Simulation summary

At the PBEsol level, the band of the rock of NH2 bonded to Si (the 2nd highest in wavenumber of 3 such; one mode per cell) at the reacting site after the step N-H* + Hf(NEtMe)4 → N-Hf(NEtMe)3* + HNEtMe on (0001)-oriented β-Si3N4 with 6.0 NH2 and 6.0 NH surface species per nm² (in-plane cell area of 1.5 nm²) (remark: such values missed their lab check in r2SCAN+rVV10; the product may have lower forms; less sure, as it couples to atoms that were held) shows a harmonic wavenumber of 827 cm-1.
At the LAK level, MgAg2In (Fm-3m) (remark: not checked against measurements; the lattice has imaginary phonons at 295 K in one or more functionals) shows a product ρλ of resistivity and mean free path (constant mean free path) of 12.3 ×10⁻¹⁶ Ω m².
According to LAK ΔSCF on r²SCAN geometries, a Ga atom (neighbours O at 1.80, 1.80, 1.86 and 1.97 Å; nearest metal Zn at 2.96 Å; 2.42 Å from the defect) at interstitial H (charge +1; as a hydroxyl; nearest metals Ga at 2.4 Å, In at 2.6 Å, Zn at 2.8 Å, Ga at 3.2 Å and Zn at 3.3 Å) in low-density a-InGaZnO4 (ρ = 4.75 g/cm³) (remark: not checked against measurements; a learned potential made the glass; without the cell's charged background, about 0.2 eV higher per unit of positive charge) has a core-level Ga 2p binding-energy shift (relative to its element's mean in the defect-free film) of 0.33 eV.
At the HSE06 level, the (C_i + As_Si) complex in Si (charge 0, spin 1/2, about Cs symmetry, nucleus: Si with 1 C at 1.86 Å and 3 Si at 2.32 to 2.43 Å, 1.86 Å from the atom with the most spin) (remark: sensitive to the k-mesh; the isotropic part lacks core polarization) shows a principal ²⁹Si hyperfine value (smallest in size) of 33.5 MHz, a principal ²⁹Si hyperfine value (middle in size) of 35.0 MHz and a principal ²⁹Si hyperfine value (largest in size) of 35.4 MHz.
At the r²SCAN-D4//PBE0-D3(BJ) level, the gas-phase reaction Sb(NEt2)3 → Sb(NHEt)(NEt2)2 + C2H4 (remark: not checked against measurements) shows an activation enthalpy at 298 K (one step) of 245.1 kJ/mol.
At the HSE06-D3//r²SCAN+rVV10 level, SiMe3(NMe2) adsorbed on bare GaN(10-10) (intact molecule, surface coverage 1.01 nm^-2) (remark: not checked against measurements; at best metastable, as a reacted form is lower in r2SCAN+rVV10) shows an adsorption energy (negative if bound) of -1.85 eV.
At the r²SCAN on r²SCAN+rVV10 geometries level, arsenic-doped 2H-WSe2 (P63/mmc) at a doping level of 3.2×10²⁰ atoms/cm³ (1% Se-site substitution) (bulk layered material, ordered neutral dopants, lattice constants fixed at pristine r2SCAN+rVV10 values, SOC neglected) (remark: the same calculation in HSE06 missed its lab check) shows a calculated change in the band gap (undoped host with as many holes in jellium) of 0.005 eV.
According to r²SCAN+rVV10//rev-vdW-DF2, the reaction SiF3CH3* → CH3* + SiF3* on Si-terminated C49-TiSi2(021) (axes a < c < b) (remark: the same calculation in rev-vdW-DF2 missed its lab check) has an activation barrier from the adsorbed reactant of 1.93 eV and an energy of the transition state relative to the gas-phase reactant of 1.63 eV.
According to r2SCAN, a Si dangling bond (three C back bonds) near the interface of SiO2 with the polar faces of 4H-SiC (0.8 Å into the 4H-SiC from interface 1, the Si face, (0001), of 4H-SiC against SiO2, total charge -1, reaction: Si-H + H in a bond of the channel → bare Si + H2) (remark: one path at one site in one model; the bonds that change differ from those named; an end point may not be fully relaxed; more than one step, with one saddle converged; the path dips below its end; the same calculation in HSE06 missed its lab check) has a reverse barrier of 0.98 eV.
According to r²SCAN on r²SCAN+rVV10 geometries, a free-standing (-101) film of 8 cation layers cut from monoclinic (P21/c) HfO2 (with 3 H2O taken up on each face per 35 Å² cell) (remark: the same calculation in r2SCAN+rVV10 missed its lab check) has a surface energy (mean of both faces, relative to the crystal and free H2O at 0 K) of -0.30 J/m² and an energy change from the bare film (per H2O taken up, negative if favorable) of -1.386 eV.
According to HSE06 on r²SCAN+rVV10 geometries, calcium and silicon co-doped AlN, rocksalt phase, at 12.5% and 12.5% of the cation sites, respectively (zero stress, one Al36Ca6Si6N48 special quasirandom structure (SQS)) (remark: this method missed its lab check) has a calculated band gap (counting any defect levels) of 3.88 eV.
According to ωB97M-V without VV10//ωB97X-D3(BJ), gaseous TiCl3(OSiMe3) (name: trichloro(trimethylsiloxo)titanium) has a dipole moment of 3.62 D.
At the r²SCAN+rVV10//rev-vdW-DF2 level, scission of surface-bound SiF(CH3)3 into surface-bound SiF(CH3)2 and CH3 on Ru(0001) (remark: not checked against measurements) shows a reaction energy (each species adsorbed separately) of -1.04 eV.
At the B2GP-PLYP-D3(BJ)//ωB97X-D3(BJ) level, gaseous LaCp (name: (cyclopentadienyl)lanthanum) (remark: not checked against measurements; spin-contaminated) shows an anion vertical detachment energy of 0.53 eV.
According to r²SCAN + harmonic transition-state theory, an O vacancy near the interface of amorphous SiO2 on amorphous InGaZnO4 (model 2) (0.5 Å into the amorphous InGaZnO4 from interface 2, total charge +2, reaction: H in the O vacancy + H on a nearby anion → the vacancy + H2) (remark: one path at one site in one model; an end point may not be fully relaxed; more than one step, with one saddle converged; only H's modes are counted; no tunnelling; not checked against measurements) has a kinetic isotope effect on the forward rate, hydrogen over deuterium (at 125 °C) of 3.3, a kinetic isotope effect on the forward rate, hydrogen over deuterium (at 400 °C) of 1.9, a kinetic isotope effect on the reverse rate, hydrogen over deuterium (at 125 °C) of 1.4 and a kinetic isotope effect on the reverse rate, hydrogen over deuterium (at 400 °C) of 1.4.
At the r²SCAN on HSE06 geometries level, the (O_i + Hf_Si) complex in α-quartz SiO2 (P3_221) (charge -1, spin 1/2, about C1 symmetry, nucleus: Si with 5 O at 1.65 to 1.79 Å, 1.79 Å from the atom with the most spin) (remark: the isotropic part lacks core polarization) shows an isotropic ²⁹Si hyperfine coupling a of 38.0 MHz and an axial ²⁹Si hyperfine coupling b (A∥ = a + 2b) of -1.21 MHz.
At the LC-ωPBE-D3(BJ)/SMD//B3LYP-D4 level, the reaction of the HF2⁻ anion with Si(OSiH3)2Cl–OSiH3 (model compound for SiO2) that cleaves the Si–O linkage in water (associative pathway, 3 additional explicit waters, etchant concentration 1 mol/L) (remark: this method missed its lab check; the change with temperature is unreliable) shows a log10 of the Eyring rate per bond in s⁻¹ (80 °C, 1 mol/L of etchant) of 3.4.
According to r²SCAN with spin–orbit coupling + Boltzmann transport with a constant mean free path, ZrNiAl (P-62m) (r2SCAN lattice parameters and atomic positions) (remark: the same calculation in r2SCAN missed its lab check; so anisotropic that a polycrystal's value can lie far from the mean) has an apparent carrier density from the size of the mean Hall coefficient at 295 K of 0.265 ×10²² cm⁻³.
According to G₀W₀@r²SCAN + r²SCAN+rVV10 relaxation energies, B_Hf in 1T-HfS2 (P-3m1) (remark: not converged with the cell's size; not checked against measurements) has a transition level above valence band (+1/-1) of 0.53 eV.
According to DD-r²SCAN, C_Al in corundum (Al2O3) (ground-state configuration in each charge state) (remark: not checked against measurements) has a lowest principal value of the elastic dipole (positive if it expands the crystal) (charge +1, Fermi level at the valence band top) of -3.4 eV, a middle principal value of the elastic dipole (positive if it expands the crystal) (charge +1, Fermi level at the valence band top) of -3.4 eV and a highest principal value of the elastic dipole (positive if it expands the crystal) (charge +1, Fermi level at the valence band top) of 15.7 eV.
According to a collision-limit estimate on PBE0-D3(BJ), the gas-phase reaction Fe(guan)3 → Fe(guan)2 + guan (guan: N,N'-diisopropyl-2-dimethylamidoguanidinato) (remark: not checked against measurements; a ground state's spin is unsure) has a log10 of an upper bound on the high-pressure rate constant in s⁻¹ (200 °C) of 5.8, a log10 of an upper bound on the high-pressure rate constant in s⁻¹ (300 °C) of 8.7 and a log10 of an upper bound on the high-pressure rate constant in s⁻¹ (400 °C) of 10.7.
According to rev-vdW-DF2, Mo(PhEt)2 adsorbed on Mo(110) precovered with 9.1 H per nm² (1.75 nm² cell, PhEt: ethylbenzene) (remark: this method missed its lab check on clean surfaces) has an adsorption energy (negative if bound) of -1.91 eV and a change in adsorption energy from the clean surface (positive if weaker) of 0.29 eV.
At the LC-ωPBE-D3(BJ)/SMD//B3LYP-D4 level, aqueous-phase Si–C scission by OH⁻ in the SiF3-CH2SiH3 cluster model of SiC or SiCO (associative pathway, 3 additional explicit waters, etchant concentration 1 mol/L) (remark: this method missed its lab check; no saddle was found, so a constrained structure stands in for it) shows a Gibbs energy of the first transition state relative to the separated reactants (Si-O forms and H transfer, 25 °C) of 38.8 kJ/mol.
According to LAK on r²SCAN geometries, a Zn atom (neighbours O at 1.89, 1.98 and 2.01 Å; H at 1.72 Å; nearest metal Ga at 3.12 Å; 1.72 Å from the defect) at an O vacancy holding two H (charge 0; as two H on metals; the missing O was bonded to 1 In, 1 Ga and 2 Zn; nearest metals Zn at 1.9 Å, Ga at 1.9 Å, Zn at 2.2 Å, In at 2.8 Å and Ga at 3.4 Å) in a-InGaZnO (In:Ga:Zn = 3:1:2) (remark: such values missed their lab check; a learned potential made the glass; the sign means little, as η is near 1) has a quadrupole coupling C_Q of ⁶⁷Zn of 16.5 MHz and a field-gradient asymmetry η of 0.99.
At the harmonic free energies on r²SCAN+rVV10//rev-vdW-DF2 level, an adlayer of CO on Si-terminated HfSi(210) (axes b < c < a) (1.07 nm² cell) (remark: not checked against measurements; rough, and ignores reactions) shows an equilibrium coverage (200 °C, under 10 Pa of CO) of 5.6 per nm², an equilibrium coverage (300 °C, under 10 Pa of CO) of 5.6 per nm² and an equilibrium coverage (400 °C, under 10 Pa of CO) of 0.0 per nm².
According to HSEsol, S on O's site in monoclinic ZrO2 (P21/c) (in its lowest form at each charge) (remark: the supercell may bias an open shell's anisotropy; not checked against measurements) has a slope of the formation energy with tensile biaxial strain in the (001) plane (charge -1, Fermi level at the valence band top) of -294 meV/% and a slope of the formation energy with tensile strain under uniaxial stress along [100] (charge -1, Fermi level at the valence band top) of -54 meV/%.
According to HSE06, Pt_i in InAs (remark: a lower state may be missing; spin-orbit coupling matters here, and is left out; less sure for a partly filled d or f shell; this method missed its lab check) has a transition level above valence band (+1/0) of 0.26 eV and a transition level below conduction band (+1/0) of 0.17 eV.
At the r²SCAN-D4//ωB97X-D3(BJ) level, the gas-phase dissociative electron attachment e⁻ + PhNMe2 → C8H10N (SMILES [CH2]N(C)c1ccccc1) + H⁻ (parent molecule: N,N-dimethylaniline) (remark: not checked against measurements) shows a thermochemical threshold energy at 0 K of 2.93 eV.
At the binary-encounter-Bethe (BEB) theory on Hartree-Fock orbitals with an ωB97M-V threshold level, gaseous Si2H3 (name: disilenyl radical) (remark: not checked against measurements) shows a total electron-impact ionization cross section at 70 eV of 8.73 Å², a total electron-impact ionization cross section at 100 eV of 7.86 Å², a total electron-impact ionization cross section at 200 eV of 5.59 Å², a total electron-impact ionization cross section at 500 eV of 3.01 Å² and a total electron-impact ionization cross section at 1000 eV of 1.76 Å².
According to scalar-relativistic r²SCAN, an isolated pair of neutral Se and Te atoms (lowest electronic state found, positive if the Te end is positive) has a dipole moment (1.3 Å apart) of -0.52 D, a dipole moment (1.4 Å apart) of -0.43 D, a dipole moment (1.5 Å apart) of -0.29 D, a dipole moment (1.6 Å apart) of -0.12 D, a dipole moment (1.8 Å apart) of 0.24 D and a dipole moment (2 Å apart) of 0.56 D.
At the r2SCAN level, an unsupported Ø 0.49 nm nanowire with [110] axial orientation, made of TiN (Fm-3m) (wire stoichiometry Ti3N3, 6 atoms in the 1D unit cell, temperature 300 K, axial current flow) (remark: not checked against measurements; magnetic here, unlike the bulk, perhaps spuriously) shows a ballistic conductance of 1.16 G₀, a ballistic conductance per cross-sectional area of 0.471 ×10¹⁵ S/m², a ratio to the bulk's ballistic conductance per area of 0.375, a ratio to the bulk's conductivity (at the same constant relaxation time) of 0.238 and a share of the ballistic conductance in the majority spin channel of 56 %.
According to PBEsol on r²SCAN geometries, an extra Ni atom in amorphous SiO2 (Fermi level at mid-gap) (remark: not checked against measurements; a learned potential made the glass) has a most stable charge state of 1 e.